| Formula | Symmetry | Case | Functional | Result |
|---|---|---|---|---|
| Fe₂BaSi₂N | I4/mmm, no. 139 | - | HSE06 | density of electronic states g(E) within roughly 0.2 eV on either side of the Fermi level 0.348 states/eV per atom; spin polarization near EF -17.06 %; largest single-site spin moment (m_max) 2.973 μB |
| CuHSe | P1̄, no. 2 | - | rVV10 | density of electronic states g(E) within roughly 0.2 eV on either side of the Fermi level 0.681 states/eV per atom |
| Y3AlN4 | R3m | on the lattice of In3AlN4 | HISS | calculated Eg (direct) 4.064 eV |
| GaAlZn₂P₂O₂ | Pc, no. 7 | - | r²SCAN0 | calculated band gap 3.08 eV |